Computed values

Compound	Space group	Case	Functional	Remark	Result
hydroxylated monoclinic HfO2(-111), with 2.3 terminal OH and 2.3 bridging OH per nm²	-	O atom (bonded to C and Ti) of intact adsorbed Ti(OMe)4, coverage 0.76 per nm²	HSE06 ΔSCF on r²SCAN+rVV10 geometries	not checked against measurements; a bond of the surface opens	core-level O 1s binding-energy shift (relative to O bonded to C and Ti in gaseous Ti(OMe)4) 0.58 eV
wurtzite AlN	P63mc, no. 186	point defect Tc_{Al}, N↑ − N↓ equivalent to 0 μB at q = 0 and 1 μB at q = -1, higher-lying local minimum at q = -1	HSE	such values missed their lab check	PL FWHM (0 K, hole capture, initial charge -1) 0.55 eV
Mo	Im-3m, no. 229	ordered alloy with Pd substituting for 1 of 16 Mo atoms, neutral Mo15Pd supercell, space group Pm-3m, uniaxial tension along [100], transverse stresses relaxed	r²SCAN	-	lateral strain ε_lat parallel to [010] at 12.5% axial extension -3.8 %; lateral strain ε_lat parallel to [010] at 15% axial extension -4.8 %
α-cristobalite SiO2(101) slab bearing 4.9 single silanols (≡Si-OH) per square nanometer of surface	-	band of the Si-O stretch of OH bonded to Si (mixed with the bend of OH bonded to Si; motion of the slab's own bonds; 10 modes per cell) at the reacting site before the step O-H* + MoOCl4 → O-MoOCl3* + HCl, lateral cell size 1.6 nm²	GGA-PBEsol	not checked against measurements; rough, from few k-points	infrared band strength per cell, summed over the two in-plane axes 1200 km/mol
TiO2	I41/amd, no. 141	anatase, shear system (010)[100], all other stress components zero	r²SCAN	not checked against measurements; in r2SCAN an instability sets in before the peak	γ_eng at τ_peak 38.5 %
second transition state in the aqueous cleavage of the Ge-S bond of Ge(OH)3-SGeH3 (a cluster model of sulfur-passivated germanium) by HF	-	3 further explicit waters, etchant at 1 mol/L, associative path; at this point: H transfer	ωB97M-V/SMD//B3LYP-D4	-	Ge-S WBO (bond to leaving group) 0.57; partial charge on the central Ge from IAO population analysis 1.64 e; IAO partial charge of the leaving sulfur atom -0.28 e
gas-phase protolytic ligand exchange between PtF6 and CH3CH(CH3)OH forming Pt(CH3CH(CH3)O)F5 and HF	-	-	ωB97M-V//ωB97X-D3(BJ)	this method missed its lab check on transition metals' reaction enthalpies; a species has a lower, rearranged form; strong spin-orbit coupling is left out	ΔH of reaction at 298 K -169.6 kJ mol⁻¹; reaction Gibbs free energy (T = 100 °C, p = 1 bar) -168.8 kJ mol⁻¹; reaction Gibbs free energy (T = 200 °C, p = 1 bar) -168.2 kJ mol⁻¹; reaction Gibbs free energy (T = 300 °C, p = 1 bar) -167.7 kJ mol⁻¹; reaction Gibbs free energy (T = 400 °C, p = 1 bar) -167.3 kJ mol⁻¹
polar orthorhombic (Pca21) Hf0.75Zr0.25O2 with Ca on 3.12% of the cation sites and compensating vacancies on 1.56% of the O sites	-	stress-free, one quasi-random Hf23Zr8CaO63 cell, uniform polarization reversal with the polar and spacer layers swapping roles	r²SCAN	the same calculation in r2SCAN+rVV10 missed its lab check; another path to the same state is lower; real films switch at far lower fields	intrinsic coercive field from the maximum slope of the switching path, forward 13.8 MV/cm; intrinsic coercive field from the maximum slope of the switching path, backward 12.5 MV/cm